Simulation summary

c-[CH(O)CHCHCHCH]* + O* → c-[CCHCH(O)CHCH]* + OH* on Ru(10-11) | harmonic transition-state theory on r2SCAN+rVV10//rev-vdW-DF2 (remark: the same calculation in rev-vdW-DF2 missed its lab check on barriers) | log10 of the forward rate constant in s⁻¹ (200 °C, per site at unit coverages): -2.5 | log10 of the forward rate constant in s⁻¹ (300 °C, per site at unit coverages): 0.2 | log10 of the forward rate constant in s⁻¹ (400 °C, per site at unit coverages): 2.1 | log10 of the backward rate constant in s⁻¹ (300 °C, per site at unit coverages): 3.7
CH3CHCHCH2(ads) → CH2CHCHCH2(ads) + H(ads) on the Ir(111) surface | rev-vdW-DF2 (remark: not checked against measurements) | reaction energy (each species adsorbed separately): -0.22 eV
gas-phase reaction SeCl(OSiMe3) → SeCl + OSiMe3 | a collision-limit estimate on PBE0-D3(BJ) (remark: not checked against measurements) | log10 of an upper bound on the high-pressure rate constant in s⁻¹ (200 °C): -11.3 | log10 of an upper bound on the high-pressure rate constant in s⁻¹ (300 °C): -6.1 | log10 of an upper bound on the high-pressure rate constant in s⁻¹ (400 °C): -2.5
gaseous Ti(NH2)2(NMe2), name: diamido(dimethylamido)titanium | ωB97X-D3(BJ) | shortest Ti-N distance (center to ligand): 1.898 Å | longest Ti-N distance (center to ligand): 1.921 Å | smallest N-Ti-N angle: 119 degrees | largest N-Ti-N angle: 120 degrees
amorphous In-Ga-Zn oxide (In:Ga:Zn = 2:2:1), O atom (bonded to 2 In and 1 Zn at 1.92 to 2.08 Å), defect-free, quenched sample 4 | LAK on r2SCAN geometries (remark: such values missed their lab check; a learned potential made the glass) | quadrupole coupling C_Q of ¹⁷O: 4.25 MHz
Al5W (space group P6322), Cl at an interstitial site (Cl_i) | DFT-r2SCAN | relaxation volume (216-site supercell): 25.5 Å³ | distance from the defect atom to the nearest Al atom: 2.20 Å
gas-phase dissociative ionization e⁻ + Nb(NtBu)H2 → Nb(NtBu)H + H⁺ + 2 e⁻ | r2SCAN-D4//ωB97X-D3(BJ) (remark: not checked against measurements) | thermochemical threshold energy at 0 K: 16.53 eV
aqueous equilibrium [Cu(HO2)2(H2O)3] + HO2⁻ ⇌ [Cu(HO2)3(H2O)]⁻ + 2 H2O, ligand, in any protonation state: peroxide | PBE0-D3(BJ)/SMD//B3LYP-D4 with no outer waters (remark: the same calculation in ωB97M-V/SMD missed its lab check; the method's mean absolute error on like measurements is 8.8 log units) | log10 of the binding constant at 25 °C: 10.5
amorphous multicomponent oxide with In, Ga and Zn cations in a mole ratio of 1:1:4, O atom (bonded to 1 In and 3 Zn; 3.04 Å from the defect) at an O vacancy (charge 0; the missing O was bonded to 4 Zn; nearest metals Zn at 1.7 Å, Zn at 1.9 Å, Zn at 1.9 Å, Zn at 3.0 Å and In at 3.4 Å) | DFT-r2SCAN (remark: not checked against measurements; a learned potential made the glass; with the core hole its sign may differ) | initial-state O 1s binding-energy shift (relative to its element's mean in the defect-free film): 0.20 eV | initial-state O 1s binding-energy shift (relative to the same atom without the defect): -0.09 eV
GaSb-I, substitutional Hf impurity at the Ga site (HfGa) | DD-RSH-CAM (remark: an unsure finite-size correction; spin-orbit coupling matters here, and is left out; less sure for a partly filled d or f shell; a charge may not be stable; this method missed its lab check) | transition level above valence band (+1/0): 0.55 eV | transition level below conduction band (+1/0): 0.47 eV | transition level above valence band (0/-1): 0.78 eV | transition level below conduction band (0/-1): 0.23 eV
5-layer stack of WS2 in AbA CaC BcB CbC BaB stacking, sites lettered from the bottom, anions in capitals | r2SCAN+rVV10 | spacing between the facing atomic planes of layers 1 and 2 (from the bottom): 3.128 Å | spacing between the facing atomic planes of layers 2 and 3 (from the bottom): 3.118 Å | spacing between the facing atomic planes of layers 3 and 4 (from the bottom): 3.127 Å | spacing between the facing atomic planes of layers 4 and 5 (from the bottom): 3.128 Å
gas-phase ion-pair formation e⁻ + InH(NMe2) → InH⁺ + NMe2⁻ + e⁻ | PBE0-D3(BJ)//ωB97X-D3(BJ) (remark: not checked against measurements) | thermochemical threshold energy at 0 K: 8.57 eV